Computed values

Crystal, System, Functional, Remark, Bader atomic charge Q of the attacked strontium centre [e], Partial charge (Bader) on the leaving O [e], Bader charge on the O atom of the molecule [e], net atomic charge of the transferred H from Bader analysis [e]
amorphous phase of SrTiO3, "reaction Sr-O + H2O → Sr-OH + H-O of one molecule with one Sr-O bond, at one 2.65 Å bond picked as typical, with the attacked Sr bonded to 7 O, and the leaving O to 1 Ti and 3 Sr at angles of 101°, 116° and 125° to the bond, at the transition state", r2SCAN+rVV10, a learned potential made the glass; other bonds change too; a higher saddle may lie on the way, 1.64, -1.34, -1.36, 0.62